Cl-doped Σ11 (332)[1$\bar{1}$0] symmetric tilt grain boundary in fcc Cu, one solute atom per 1.20 nm² by RPBE (remark: the same calculation in r2SCAN missed its lab check) -> segregation energy at the preferred site with respect to the substitutional position in bulk Cu (negative = exothermic) -0.82 eV